First-principles data

At the WC level, Na3F2Cl (C2/m) (remark: doubtful: it includes the strain energy of another functional's geometry) shows an energy relative to the Immm ordering of -7.409 meV/atom.
At the r2SCAN level, Mn2ZnS3 (C2/c) (remark: not the ground state; doubtful: it includes the strain energy of another functional's geometry) shows an energy relative to the Immm ordering of -8.917 meV/atom.
At the PBE level, ordered Ge0.25Si0.75O2 (Pmm2) (remark: doubtful: it includes the strain energy of another functional's geometry) shows an energy relative to the Immm ordering of 3.576 meV/atom.
At the SevenNet-0 (machine-learned potential) level, ordered Sn0.75Ge0.25O2 (Pmm2) shows an energy relative to the Immm ordering of 5.234 meV/atom.